DFT results

1. CaIr2Al2 (P4/nmm): DFT (r2SCAN) ⟨ε$_{2}$^inter⟩ (800–2500 nm) 34